Q: What does DFT (PBEsol) give for V2CoSi2 in No. 71?
A: The ΘD (elastic) is 637.2 K.

Q: What does DFT (PBEsol) give for NbPt3 in No. 194?
A: The ΘD (elastic) is 327.4 K.

Q: What does HSE06 hybrid DFT give for Ca6PtAg in No. 38?
A: The ΘD (elastic) is 177.7 K.

Q: What does PET-OMat-S (machine-learned potential) give for In5N2PAs2 in No. 8?
A: The ΘD (elastic) is 274.2 K.

Task: estimate the PET-OMAD-S (machine-learned potential) result for Ga6AlAsSb6 in No. 44.
Answer: ΘD (elastic) 249.7 K

Task: estimate the DFT (PBEsol) result for VWSb4 in No. 8.
Answer: ΘD (elastic) 324.6 K

Q: What does DFT (PBEsol) give for Hf6Nb2WIn3 in No. 65?
A: The ΘD (elastic) is 265.2 K.

Q: What does r2SCAN meta-GGA give for MgSnSb2 in No. 122?
A: The ΘD (elastic) is 204.5 K.